First-principles data

We ran r2SCAN on NdPtSe3 in Cmcm and found that its shear modulus is 36 GPa and its Young's modulus is 95 GPa. When AgBTe2 in I-42d is calculated with HSE06+D3, the volume is 23.0 Å³/atom. We ran r2SCAN on Zr3Pd in Cmcm and found that its net magnetic moment is 0.00 μB/atom. We ran time-dependent r2SCAN on Re2BeB3 in P3m1 and found that its main peak of electron energy loss by TDDFT is 26.3 eV. We ran r2SCAN on Ge4Te5 in P-3m1 and found that its phonon-limited resistivity at 300 K is 85.0 μΩ cm. We ran Boltzmann equation in PET-MAD, on a structure that the potential relaxed and DFT didn't on ZrW2N4 in P212121 (temperature: 300) and found that its mean lattice thermal conductivity at 300 K by the Boltzmann equation in a learned potential is 42.19 W/(m K), its lattice thermal conductivity in its best direction at 300 K by the Boltzmann equation in a learned potential is 52.11 W/(m K), its lattice thermal conductivity in its worst direction at 300 K by the Boltzmann equation in a learned potential is 24.96 W/(m K), its ratio of the best direction's lattice thermal conductivity to the worst's at 300 K by the Boltzmann equation in a learned potential is 2.09, its mean lattice thermal conductivity with one isotope of each element at 300 K by the Boltzmann equation in a learned potential is 46.36 W/(m K) and its mean width of the phonons, as a share of their frequency, at 300 K by the Boltzmann equation in a learned potential is 0.26 %. We ran r2SCAN+rVV10 on CuSbS2 in C2/c and found that its shear modulus is 20 GPa and its Young's modulus is 51 GPa. We ran PBEsol, with HSE06's band energies on tungsten sulfoselenide in R3m (carriers: electrons) and found that its size of the Seebeck coefficient with 10¹⁸ electrons per cm³, by that model is 450 μV/K and its electrons' density-of-states mass on HSE06's bands is 1.15 mₑ. We ran evGW0 from r2SCAN on indium monoxide in I4/mmm and found that its least direct gap by evGW0 is 2.05 eV. We ran r2SCAN on Cs3YBiSb in Pmmm and found that its calculated band gap is 0.00 eV. We ran r2SCAN+rVV10 on GaAl2P3 in R3m and found that its shear modulus is 52 GPa and its Young's modulus is 131 GPa. When PbMgSc4S8 in F-43m is calculated with r2SCAN, without spin-orbit coupling, over all directions, the mean electron effective mass is 0.76 m_e. We ran r2SCAN, of the electrons alone, at long wavelengths on YNbO2(SeO3)2 in Cmce and found that its birefringence is 0.250 and its refractive index is 2.030. When PtHgZn in I4mm is calculated with r2SCAN+rVV10, the net magnetic moment is 0.00 μB/atom. When the (0001) surface of Hf4SbN4Br2 in R-3m is calculated with r2SCAN+rVV10, the surface energy is 0.14 J/m2. We ran r2SCAN+rVV10 on the (105) MgHgSn2P4 surface in I-42m (remark: may be polar) and found that its surface energy is 0.89 J/m2. We ran r2SCAN on InMo3Se6 in P-62m and found that its volume is 24.5 Å³/atom. We ran Boltzmann equation in r2SCAN+rVV10 on Rb2PtSe2 in Immm (temperature: 300) and found that its mean lattice thermal conductivity at 300 K by the Boltzmann equation in r2SCAN is 2.72 W/(m K), its lattice thermal conductivity in its worst direction at 300 K by the Boltzmann equation in r2SCAN is 1.47 W/(m K), its ratio of the best direction's lattice thermal conductivity to the worst's at 300 K by the Boltzmann equation in r2SCAN is 3.43, its mean width of the phonons, as a share of their frequency, at 300 K by the Boltzmann equation in r2SCAN is 1.83 % and its share of the lattice thermal conductivity that is tunnelling between modes at 300 K by the Boltzmann equation in r2SCAN is 2.57 %. We ran r2SCAN on Pr2NiAs2 in P63/mmc and found that its volume is 23.1 Å³/atom. When Lu3BiSb2 in P-3m1 (spin-orbit: if heavy) is calculated with the Boltzmann equation for a metal (on r2SCAN's electron-phonon coupling, with PBEsol's spin-orbit correction), the phonon-limited resistivity at 300 K is 27.93 μΩ cm, the phonon-limited resistivity at 300 K along the best direction in r2SCAN, with any correction for spin-orbit coupling is 27.62 μΩ cm, the ratio of the highest to the lowest resistivity by direction in r2SCAN, with any correction for spin-orbit coupling is 1.03, the mean free path of electrons at 300 K in r2SCAN, with any correction for spin-orbit coupling is 23.4 nm, the Drude lifetime of the electrons at 300 K in r2SCAN, with any correction for spin-orbit coupling is 33.8 fs and the resistivity at 300 K of a square wire 8 nm wide in r2SCAN, with any correction for spin-orbit coupling is 108.9 μΩ cm. We ran r2SCAN+rVV10 on V3SbO10 in Pc and found that its density is 3.75 g/cm³, its energy above competing phases is 24 meV/atom and its cohesive energy is 5.53 eV/atom. We ran PBEsol on the (21-30) MoZn2 surface in P63/mmc and found that its surface energy is 2.02 J/m2. We ran r2SCAN's bands fitted to HSE06's (with spin-orbit coupling) on SrPt4As6 in C2/c and found that its band gap of the bands used, in HSE06 with spin-orbit coupling is 0.50 eV. We ran r2SCAN on MgIn2SiP4 in I-42m and found that its bulk modulus is 73 GPa. When BaCu2SnTe2Se2 in P3121 is calculated with HSE06, the calculated least direct gap is 1.18 eV. When Li2CuSb in Cmcm is calculated with HSE06 (remark: without scattering by electrons; metallic, and in good metals electrons carry most of the heat; the lattice part leaves out scattering by electrons, so may be too high), the lattice thermal conductivity along a at 300 K by the Boltzmann equation in HSE06 is 1.95 W/(m K), the lattice thermal conductivity along b at 300 K by the Boltzmann equation in HSE06 is 1.89 W/(m K), the lattice thermal conductivity along c at 300 K by the Boltzmann equation in HSE06 is 4.34 W/(m K), the mean lattice thermal conductivity with one isotope of each element at 300 K by the Boltzmann equation in HSE06 is 2.75 W/(m K) and the lattice thermal conductivity in its best direction at 300 K by the Boltzmann equation in HSE06 is 4.34 W/(m K). We ran r2SCAN, from the optical spectrum on ZnSc8Ti9N18 in C2/m and found that its plasma energy of the free electrons is 4.43 eV. We ran r2SCAN+rVV10 on HfZr2B6 in R-3m and found that its volume is 10.1 Å³/atom. We ran r2SCAN on Li4Ta2O7 in P-1 and found that its formation energy is -2.77 eV/atom. We ran r2SCAN on half-Heusler LuNiBi in F-43m and found that its density is 11.44 g/cm³, its energy above competing phases is -71 meV/atom and its cohesive energy is 4.42 eV/atom. We ran r2SCAN on SrMgZn2O4 in Cm and found that its bulk modulus is 105 GPa. When BaSn5S6 in Pmn21 (temperature: 600, bands: hse06, carriers: holes, doping: 19) is calculated with strained cells' levels (r2SCAN, without spin-orbit coupling), the holes' deformation potential is 1.7 eV.